transition-state theory on optB88-vdW//r²SCAN+rVV10 run on amorphous Ta2O5 with 4.7 OH per 100 Å² of surface, reaction [C2H5O]* + Ru(tmm)(CO)3 → [C2H5O]Ru(tmm)(CO)2* + CO (Ru(tmm)(CO)3 = tricarbonyl(trimethylenemethane)ruthenium) at a full inhibitor layer of ethanol (bound by EtOH + OH* → C2H5O* + H2O; 4.7 per nm²), in-plane cell area 1.27 nm², pressure of the gas 10 Pa (remark: not checked against measurements; from a constrained structure, not a true saddle; one patch of a glass that a learned potential made; the slab has a lower form; the true top may be higher; with estimated vibrations) finished: log10 of net reaction events per site per second at 150 °C, disregarding competing reactions = -18.7, log10 of net reaction events per site per second at 250 °C, disregarding competing reactions = -15.3, log10 of net reaction events per site per second at 350 °C, disregarding competing reactions = -13.0
transition-state theory on rev-vdW-DF2//r²SCAN+rVV10 run on clean Co(0001), reaction MoO2Cl2 → MoOCl2* + O* at a full inhibitor layer of acetylacetone (enol) (bound by Hacac → C5H7O2* + ½ H2; 2.7 per nm²), less one molecule per cell,, in-plane cell area 1.47 nm², pressure of the gas 10 Pa (remark: not checked against measurements; from a constrained structure, not a true saddle; the product can fall back, so it assumes a further step that takes 1 s; with estimated vibrations) finished: log10 of net reaction events per site per second at 250 °C, disregarding competing reactions = -5.5, log10 of net reaction events per site per second at 400 °C, disregarding competing reactions = -4.3, log10 of net reaction events per site per second at 550 °C, disregarding competing reactions = -4.8
transition-state theory on optB88-vdW//r²SCAN+rVV10 run on amorphous Al2O3 with 7.2 OH per 100 Å² of surface, reaction [C2H3O2]* + Mo(PhEt)2 → [C2H3O2]Mo(PhEt)* + PhEt (Mo(PhEt)2 = bis(ethylbenzene)molybdenum) at a full inhibitor layer of acetic acid (bound by AcOH + OH* → C2H3O2* + H2O; 5.4 per nm²), in-plane cell area 1.11 nm², pressure of the gas 10 Pa (remark: not checked against measurements; an unconfirmed saddle; one patch of a glass that a learned potential made; the reference layer relaxed to a lower form; the slab has a lower form; with estimated vibrations) finished: log10 of net reaction events per site per second at 150 °C, disregarding competing reactions = -7.9, log10 of net reaction events per site per second at 250 °C, disregarding competing reactions = -6.2, log10 of net reaction events per site per second at 350 °C, disregarding competing reactions = -5.3
transition-state theory on r²SCAN+rVV10 run on clean Cu(111), reaction Hf(NMe2)4 → C8H23HfN4* + H* (by C-H scission; Hf(NMe2)4 = tetrakis(dimethylamido)hafnium) at a full inhibitor layer of ethanethiol (bound by EtSH → C2H5S* + ½ H2; 6.1 per nm²), less one molecule per cell,, in-plane cell area 1.48 nm², pressure of the gas 10 Pa (remark: not checked against measurements; a product has no bond to the surface, and might desorb; an unconfirmed saddle; assumes that the H is carried off; with estimated vibrations) finished: log10 of net reaction events per site per second at 150 °C, disregarding competing reactions = -12.7, log10 of net reaction events per site per second at 250 °C, disregarding competing reactions = -11.3, log10 of net reaction events per site per second at 350 °C, disregarding competing reactions = -10.3
transition-state theory on rev-vdW-DF2//r²SCAN+rVV10 run on pristine TiN(100), reaction MoO2Cl2 → MoO2Cl* + Cl* at a full inhibitor layer of pivalic acid (bound by tBuCOOH → C5H9O2* + ½ H2; 3.9 per nm²), in-plane cell area 1.78 nm², pressure of the gas 10 Pa (remark: not checked against measurements; a product has no bond to the surface, and might desorb; its electronic state is in doubt; the adsorbed precursor is ionized, so this holds only at about one per cell; the product can fall back, so it assumes a further step that takes 1 s; the reference layer relaxed to a lower form; with estimated vibrations) finished: log10 of net reaction events per site per second at 250 °C, disregarding competing reactions = -24.5, log10 of net reaction events per site per second at 400 °C, disregarding competing reactions = -22.2, log10 of net reaction events per site per second at 550 °C, disregarding competing reactions = -20.7
transition-state theory on rev-vdW-DF2//r²SCAN+rVV10 run on amorphous HfO2 with 6.7 OH per 100 Å² of surface, reaction Ru(tmm)(CO)3 → Ru(tmm)(CO)2* + CO (Ru(tmm)(CO)3 = tricarbonyl(trimethylenemethane)ruthenium) at a full inhibitor layer of aniline (bound by aniline + OH* → C6H6N* + H2O; 4.2 per nm²), less one molecule per cell,, in-plane cell area 1.19 nm², pressure of the gas 10 Pa (remark: not checked against measurements; from a constrained structure, not a true saddle; one patch of a glass that a learned potential made; with estimated vibrations) finished: log10 of net reaction events per site per second at 150 °C, disregarding competing reactions = -26.9, log10 of net reaction events per site per second at 250 °C, disregarding competing reactions = -21.9, log10 of net reaction events per site per second at 350 °C, disregarding competing reactions = -18.4
transition-state theory on optB88-vdW//r²SCAN+rVV10 run on dried non-crystalline SiO2 featuring exposed, strained Si sites and free OH groups at an areal density of 1.4 nm⁻², reaction O-H* + Hf(NEtMe)4 → O-Hf(NEtMe)3* + HNEtMe (Hf(NEtMe)4 = tetrakis(ethylmethylamido)hafnium), in-plane cell area 1.45 nm², pressure of the gas 10 Pa (remark: r2SCAN+rVV10 missed its lab check on sticking probabilities; no saddle was found; one patch of a glass that a learned potential made; the path is probably at a poor site; the slab has a lower form; with estimated vibrations) finished: log10 of net reaction events per site per second at 150 °C, disregarding competing reactions = -2.6, log10 of net reaction events per site per second at 250 °C, disregarding competing reactions = 1.0, log10 of net reaction events per site per second at 350 °C, disregarding competing reactions = 3.2, log10 of net reaction events per site per second at 450 °C, disregarding competing reactions = 3.9
transition-state theory on optB88-vdW//r²SCAN+rVV10 run on bare Mo(110), reaction OctPO3H2 → C8H18O3P* + H* (by O-H scission; OctPO3H2 = octylphosphonic acid), 1.54 nm² cell, gas at 10 Pa (remark: r2SCAN+rVV10 missed its lab check on sticking probabilities; crowded by its periodic images) finished: log10 of net reaction events per site per second at 150 °C, disregarding competing reactions = 4.3, log10 of net reaction events per site per second at 250 °C, disregarding competing reactions = 4.2, log10 of net reaction events per site per second at 350 °C, disregarding competing reactions = 4.2, log10 of net reaction events per site per second at 450 °C, disregarding competing reactions = 4.1
transition-state theory on HSE06-D3(BJ)//r²SCAN+rVV10 run on (0001) face of 4H-SiC with a single hydrogen atom on every outermost silicon, reaction Si-H* + RuCp2 → Si-Ru(C5H5)* + CpH (RuCp2 = bis(cyclopentadienyl)ruthenium), in-plane cell area 0.98 nm², pressure of the gas 10 Pa (remark: r2SCAN+rVV10 missed its lab check on sticking probabilities; a higher saddle may lie on the way; on the hexagonally stacked one of this polytype's two terraces) finished: log10 of net reaction events per site per second at 150 °C, disregarding competing reactions = -31.2, log10 of net reaction events per site per second at 250 °C, disregarding competing reactions = -25.1, log10 of net reaction events per site per second at 350 °C, disregarding competing reactions = -20.9, log10 of net reaction events per site per second at 450 °C, disregarding competing reactions = -17.8
transition-state theory on rev-vdW-DF2//r²SCAN+rVV10 run on clean Ru(0001), reaction [CH3S]* + HfCp(NMe2)3 → NMe2* + [CH3S]Hf(C5H5)(NMe2)2 (HfCp(NMe2)3 = (cyclopentadienyl)tris(dimethylamido)hafnium) at a full inhibitor layer of methanethiol (bound by MeSH → CH3S* + ½ H2; 6.3 per nm²), in-plane cell area 1.57 nm², pressure of the gas 10 Pa (remark: not checked against measurements; from a constrained structure, not a true saddle; the final products' energy is unknown; with estimated vibrations) finished: log10 of net reaction events per site per second at 150 °C, disregarding competing reactions = -39.4, log10 of net reaction events per site per second at 250 °C, disregarding competing reactions = -33.2, log10 of net reaction events per site per second at 350 °C, disregarding competing reactions = -29.0
transition-state theory on HSE06-D3(BJ)//r²SCAN+rVV10 run on amorphous Si3N4 (4.3 NH2/nm², 4.3 NH/nm²) after the reaction Mo(cht)(CO)3 → Mo(cht)(CO)2* + CO, reaction Mo(cht)(CO)2* + H2 → Mo(cht)(CO)2(H2) (which leaves the surface), in-plane cell area 1.16 nm², pressure of the gas 10 Pa (remark: not checked against measurements; a lower path may exist; its edge-sharing tetrahedra may be unusually reactive; one patch of a glass that a learned potential made; the slab has a lower form) finished: log10 of net reaction events per site per second at 150 °C, disregarding competing reactions = -8.4, log10 of net reaction events per site per second at 250 °C, disregarding competing reactions = -6.0, log10 of net reaction events per site per second at 350 °C, disregarding competing reactions = -4.4, log10 of net reaction events per site per second at 450 °C, disregarding competing reactions = -3.2
transition-state theory on HSE06-D3(BJ)//r²SCAN+rVV10 run on amorphous TiO2 with 4.1 OH per 100 Å² of surface, reaction O-[C4H12NSi]* + Hf(NMe2)4 → O-Hf(NMe2)3* + [C4H12NSi]NMe2* (Hf(NMe2)4 = tetrakis(dimethylamido)hafnium) at a full inhibitor layer of bis(dimethylamino)dimethylsilane (bound by SiMe2(NMe2)2 + H* → SiC4H12N* + C2H7N; 2.0 per nm²), in-plane cell area 1.46 nm², pressure of the gas 10 Pa (remark: not checked against measurements; from a constrained structure, not a true saddle; one patch of a glass that a learned potential made; the product can fall back, so it assumes a further step that takes 1 s; the true top may be higher; with estimated vibrations) finished: log10 of net reaction events per site per second at 150 °C, disregarding competing reactions = -10.6, log10 of net reaction events per site per second at 250 °C, disregarding competing reactions = -12.2, log10 of net reaction events per site per second at 350 °C, disregarding competing reactions = -13.3